Simulation summary

r2SCAN gives hexagonal Sc₄C₂BiAs (P6̄m2, hexagonal) a volume of 17.7 Å³/atom.
r2SCAN gives Sr2In12Ga (P4/nbm) a volume of 28.0 Å³/atom.